Computed values

According to GGA-PBEsol, monoclinic SnTaO3 [C2] (+0.8% biaxial strain in the (100) plane) has an E(ε) − E(0) of 0.285 meV atom⁻¹ and an average in-plane stress (tensile positive) of 0.628 GPa.

At the WC level, Sc2CuC2 [C2/m] shows a density of states N(E) averaged over approximately E_F ± 0.2 eV of 0.459 states/eV per atom.